DFT results

monoclinic lanthanum oxyorthosilicate, O-site N, Wyckoff 4e, x = 0.29, y = 0.07, z = 0.37 by r²SCAN with HSE06 band edges → 300 K emission peak width (FWHM) for capture of a CBM electron by the 0 charge state 0.70 eV
monoclinic strontium carbide, (10-1) slab, outermost layer C, subsurface Sr, from the bulk band edges by hybrid DFT (HSE06) → VBM depth below vacuum 5.88 eV